Calculated properties

[HSE06+D3(BJ)] monoclinic UB2O6 in C2, two-dimensional (2D) nanosheet, number of layers: 1: valence band maximum below the vacuum level = 9.27 eV
[SevenNet-0 (machine-learned potential)] triclinic Cu3Ta2O8 in P-1 (remark: not the ground state): enthalpy of formation = -1.76 eV atom⁻¹
[HSE06] tetragonal Rh5Cu(110) surface in P4/mmm, slab thickness = 5.7 Å (remark: doubtful: it includes the strain energy of another functional's geometry): surface energy γ = 2.48 J m-2
[PBE0] rhombohedral Cd5HgTe6 in R3: computed largest energy gap near the Fermi level = 1.839 eV, computed HOMO-LUMO energy gap ΔEHL = 1.839 eV
[r2SCAN] ZrTa3C4 in C2/m: density of states within about 0.4 eV of the Fermi energy = 0.285 states/eV per atom
[r²SCAN+rVV10] La2Cr2CSi2 in I4/mmm: density of states within about 0.4 eV of the Fermi energy = 0.765 states/eV per atom
[HSE06] hexagonal ScPdSi(11-20) surface in P-6m2, slab thickness = 4.2 Å: work function Φ = 3.90 eV
[HSE12s] BaZnGa in P63/mmc, neutral Ga vacancy, 24-atom cell: density of states within about 0.4 eV of the Fermi energy = 0.675 states/eV per atom